Simulation summary

compound  space group  method  bulk modulus [GPa]  expt.
Ge5Te6  P-31c  r2SCAN  24  -
cubic TiW₇  #229  r2SCAN  295  -
zinc-blende ZnO  -  r2SCAN  150  ZnO (wurtzite, P63mc): bulk modulus 142.4 GPa
cubic SnO₂  #227  r2SCAN  88  SnO2 (rutile, P42/mnm): bulk modulus 203 GPa